Simulation summary

PET-MAD-S 1.6 (machine-learned potential) predicts that Ti₇Pb (I4/mmm, tetragonal) has a C44 of 54.25 GPa and a polycrystalline Poisson's ratio ν (Hill average) of 0.341. MS-B86bl gives C₁₂H₂₄N₂S₂ (P1̄, triclinic) a calculated E_g^dir of 2.281 eV.